According to HSE06, Li on Hf's site in monoclinic HfO2 (P21/c) (net spin 1 μB at charge 0 and 0 μB at charge -1) has a generalized coordinate change ΔQ, charge states 0/-1 of 3.61 amu^½ Å and a maximum atomic displacement between charge states 0 and -1 of 0.27 Å.
At the DD-r2SCAN level, a substitutional Mg dopant (MgSi) in diamond cubic silicon (spin state with total moment 3 μB for defect charge +1 and 2 μB for defect charge 0) (remark: the spin is unsure) shows a generalized coordinate change ΔQ, charge states +1/0 of 1.25 amu^½ Å and a maximum atomic displacement between charge states +1 and 0 of 0.11 Å.
At the r2SCAN level, O at an interstitial site (Oᵢ) in beta-silicon nitride (spin state with total moment 0 μB for defect charge 0 and 1 μB for defect charge -1) (remark: one charge is never the lowest (negative U)) shows a generalized coordinate change ΔQ, charge states 0/-1 of 2.51 amu^½ Å and a maximum atomic displacement between charge states 0 and -1 of 0.43 Å.
According to r2SCAN, Ag at an interstitial site (Agᵢ) in wurtzite gallium(III) nitride (spin state with total moment 1 μB for defect charge +2 and 0 μB for defect charge +1) (remark: one charge would lose its carrier to a band) has a generalized coordinate change ΔQ, charge states +2/+1 of 1.96 amu^½ Å and a maximum atomic displacement between charge states +2 and +1 of 0.13 Å.
According to DD-r2SCAN, As on O's site in alpha-quartz SiO2 (P3221) (net spin 0 μB at charge +1 and 1 μB at charge 0) (remark: the spin is unsure; a lower electronic state was found; a lower state was found) has a generalized coordinate change ΔQ, charge states +1/0 of 2.83 amu^½ Å and a maximum atomic displacement between charge states +1 and 0 of 0.24 Å.
According to DD-r2SCAN, a Cu atom occupying a Si lattice site (CuSi) in 4H-silicon carbide (at a hexagonal (h) Si lattice site, total spin moment 2 μB in the +1 charge state and 3 μB in the 0 charge state) (remark: the spin is unsure) has a generalized coordinate change ΔQ, charge states +1/0 of 0.55 amu^½ Å and a maximum atomic displacement between charge states +1 and 0 of 0.03 Å.